r2SCAN+rVV10 run on Sc2STe2 in R-3m finished: volume = 26 Å³ per atom